DFT results

DFT (r2SCAN) gives the (100) surface of Ca2O(SO4) in C2/m (ending in O over 2 O, S, O, Ca and Ca, from the bulk band edges) an electron affinity of 3.22 eV.
DFT (r2SCAN) gives a GdCuGe(10-10) slab in P6<sub>3</sub>/mmc (top layer half a layer of Gd, then CuGe) a moment within spheres of topmost atoms (Gd) of 7.11 μB.
r2SCAN with HSE06 band edges predicts that a substitutional N impurity at the O site in BaDy<sub>2</sub>PdO<sub>5</sub> in P4/mbm (8k site at (0.36, 0.86, 0.26)) (remark: 4f levels left out) has a transition level above valence band (0/-1) of 1.79 eV and a transition level below conduction band (0/-1) of 2.09 eV.
r2SCAN+U predicts that a CuNi<sub>2</sub>(PO<sub>4</sub>)<sub>2</sub>(011) slab in P2<sub>1</sub>/c (top layer Ni, then half a layer of O and O) has an empty surface states below conduction bottom of 0.12 eV and a tensile surface stress averaged over directions of 0.0 N/m.